DFT results

Crystal & Symmetry & Method & Volume per atom [A^3/atom] \\
\hline
NaGaIn2F6 & R-3m & r2SCAN+SOC & 14.8 \\